We ran r2SCAN+rVV10 with HSE06 band edges on pentatitanium trisilicide (0001) deposited on t-ZrO2(101) (remark: this method failed a lab check: a barrier's change between two metals on one substrate) and found that its electron barrier is 1.21 eV and its hole barrier is 4.49 eV. We ran r2SCAN with HSE06 band edges on hafnium oxide covered by Os3Ti (remark: a learned potential made the glass; doubtful) and found that its hole barrier is 3.73 eV. We ran r2SCAN+rVV10 on Ca3SiO(110) covered by lithium oxide (111) and found that its work of separation is 0.550 J/m², its shortest distance across is 2.43 Å and its interface dipole is -1.28 eV. We ran r2SCAN+rVV10 on lead selenide (111) covered by pentatitanium trisilicide (0001) and found that its shortest distance across is 2.44 Å and its interface dipole is -0.00492 eV. When ThCr2Si2-type LaCo2Si2 (I4/mmm, no. 139) is calculated with r2SCAN, the energy given off on taking up solid Cu is 0.00 eV per Cu atom and the mass that the first step takes up as Cu is 0.0 %. When titanium disilicide (010) [Cmcm] covered by chromium dioxide (100), fit 3 is calculated with r2SCAN+rVV10, the work of separation is 3.41 J/m², the shortest distance across is 1.76 Å and the contact potential is 2.57 eV. When silica covered by Pt3Al is calculated with r2SCAN (remark: a learned potential made the glass), the effective work function is 4.84 eV, the work function of the parted electrode is 5.13 eV and the unrelaxed work of separation is 0.465 J/m². We ran r2SCAN+rVV10 on sodium antimonide (0001) covered by copper germanium telluride (121), fit 2 and found that its shortest distance across is 2.66 Å and its interface dipole is 2.08 eV. When Cu2Mg7S8 (P-3m1, no. 164) is calculated with PBEsol, the net moment is 0.00 μB per atom. We ran r2SCAN on La2Zr2Cu2O (I4/mmm, no. 139) and found that its net moment is 0.00 μB per atom. We ran r2SCAN+rVV10 with HSE06 band edges on a bismuth selenide/phosphorene heterobilayer (remark: unreliable, as it has next to no gap) and found that its electron barrier from the lower sheet into the upper is -1.53 eV. When orthorhombic SrPbO3 (Pnma) is calculated with r2SCAN, the net moment is 0.00 μB per atom. We ran r2SCAN+rVV10 with HSE06 band edges on a rubidium chloride (100)/lead telluride (100) heterostructure and found that its valence offset (film less substrate) is -3.07 eV and its conduction offset (film less substrate) is 2.84 eV. We ran r2SCAN+rVV10 with HSE06 band edges on monolayer PtS2 on HfSiS (remark: this method failed a lab check: a barrier's change between two contacts, against spectra) and found that its electron barrier is 0.647 eV and its hole barrier is 2.00 eV. We ran r2SCAN+rVV10 with HSE06 band edges on a hexagonal molybdenum disulfide (0001)/tin niobate (100) heterostructure and found that its valence offset (film less substrate) is -0.0555 eV and its conduction offset (film less substrate) is -1.09 eV. When lead sulfide (100) covered by yttrium phosphide (100) is calculated with r2SCAN+rVV10, the shortest distance across is 2.74 Å and the interface dipole is -0.161 eV.